[LAK on r2SCAN geometries] amorphous oxide of In and Zn in the atomic ratio 1:3, In atom (bonded to 6 O; to 5 O without the defect; 3.05 Å from the defect) at an O vacancy holding one H (charge -1; as H on metal; the missing O was bonded to 3 In and 1 Zn; nearest metals In at 1.7 Å, Zn at 2.0 Å, Zn at 2.2 Å, Zn at 2.7 Å and Zn at 3.0 Å) (remark: such values missed their lab check, which had only other elements; a learned potential made the glass; it may ionize in a larger cell; metals trap two of the electrons, and in HSE06 such forms are almost never as stable as charge +1): indium-115 quadrupolar coupling C_Q = 269 MHz